First-principles data

When PtSiCSn [P3m1] (using the GeSiCSn cell parameters) is calculated with rev-vdW-DF2, the mean NN distance is 2.209 Å and the average first-shell bond length around the Pt site is 2.591 Å.

When cubic VN (using the TiN cell parameters) is calculated with GGA-PBEsol, the mean NN distance is 2.103 Å and the mean bond length between the V site and its 6 nearest neighbours is 2.103 Å.